Simulation summary

Q: What does r2SCAN+rVV10 give for the reaction Ru(tmm)(CO)3 → Ru(tmm)(CO)2* + CO* (Ru(tmm)(CO)3 = tricarbonyl(trimethylenemethane)ruthenium) at a full inhibitor layer of (dimethylamino)trimethylsilane (bound by SiMe3(NMe2) → SiC5H14N* + ½ H2; 2.0 per nm²), less one molecule per cell, on Cu (100), bare (cell footprint 1.01 nm²)?
A: The Bader charge of the reacting Cu atom at the transition state is 0.17 e, the Bader charge of the reacting Ru atom at the transition state is 0.58 e and the Bader charge of the reacting C atom at the transition state is 0.74 e.